First-principles data

DFT (PBEsol) gives the neutral V_Ni defect in NiBaSe2 (R-3m) (32-atom cell, from the pure elements) an energy of formation of 0.81 eV.

DFT (PBEsol) gives diamond cubic silicon(001) (Fd-3m) (5.4 Å film, hydrogen-capped) an ionization energy of 5.36 eV.